Computed values

With a mean-field microkinetic model on RPBE//rev-vdW-DF2 (worse than guessing on published processes), we obtain for NiSi deposited by thermal ALD on Ni/Si-terminated NiSi(010) (axes b < a < c), NiCl₂ then SiH₂I₂ (doses: 10 Pa for 2 s then 100 Pa for 10 s, with 5 s purges) (remark: this model missed its lab check; growth may be false or begin too cold, as the functionals may put it too far downhill; growth from the precursor alone may be false; some by-products' volatility is assumed; saturation is unsure, as dense layers rebuild the surface; self-limited growth; the amount may depend on the film's assumed reach; the deposit may be partly another silicide or the metal) a net Ni gain per ALD cycle at a substrate temperature of 300 °C of 12 atoms/nm² and a net Si gain per ALD cycle at a substrate temperature of 300 °C of 9.1 atoms/nm².